La4PdIrSn8 (Cm) was studied in BEEF-vdW (remark: doubtful: it includes the strain energy of another functional's geometry), where its formation energy equals -0.66 eV/atom. HfAg2BaSe4 (I222, #23) was studied in PBEsol, where its volume equals 26.9 Å³/atom.